Calculated properties

| Crystal | Symmetry | Theory | Hf 5d projected DOS at the Fermi level (states/eV per Hf atom) | Nb 4d projected DOS at the Fermi level (states/eV per Nb atom) | Co 3d projected DOS at the Fermi level (states/eV per Co atom) |
|---|---|---|---|---|---|
| orthorhombic Hf2NbCo2 | #71 | DFT (r2SCAN) | 0.73 | 0.73 | 0.57 |